First-principles data

1. clean (100) surface of tungsten, one impact of a neutral 25 eV He atom, normal incidence, impact line 0.55 Å from a top W atom and 1.49 Å from another W atom 1.5 Å below the top, slab at 0 K: PBEsol molecular dynamics (remark: not checked against measurements; the slab relaxed to another structure in this functional; one trajectory, not a mean) number of target bonds broken and not re-formed 0.00
2. clean (-111) surface of monoclinic HfO2, one impact of a neutral 50 eV Xe atom, 0 K slab, normal-incidence trajectory whose line lies 0.80 Å from O 1.2 Å under the top and 1.59 Å from Hf 1.2 Å under the top: r2SCAN molecular dynamics (remark: not checked against measurements; one trajectory, not a mean) number of bonds of the slab remaining broken among retained atoms, after relaxation 9, count of newly formed bonds among the remaining slab atoms after relaxation 11
3. uncovered TiN(100) substrate, one impact of a neutral 25 eV Cl atom, incident along the normal, aimed at a point 0.1 Å from the highest Ti atom, on a line that passes 0.10 Å from Ti 0.2 Å below the top and 0.10 Å from N 2.2 Å below the top, slab at 0 K: r2SCAN molecular dynamics (remark: not checked against measurements; one trajectory, not a mean) number of target bonds broken and not re-formed 0.00
4. clean (100) surface of copper, one impact of a neutral 25 eV Ar atom, θ = 0°, trajectory passing 0.95 Å from one outermost Cu and 1.75 Å from a second outermost Cu, substrate at 0 K: r2SCAN molecular dynamics (remark: not checked against measurements; one trajectory, not a mean) number of target bonds broken and not re-formed 0.00
5. rearranged form of bare β-Si3N4(0001), one impact of a neutral 5 eV O atom, incident along the normal, on a line that passes 1.78 Å from N 0.8 Å below the top and 0.46 Å from Si 1.9 Å below the top, slab at 0 K: r2SCAN molecular dynamics (remark: not checked against measurements; one trajectory, not a mean) number of bonds of the slab remaining broken among retained atoms, after relaxation 1, count of newly formed bonds among the remaining slab atoms after relaxation 0.00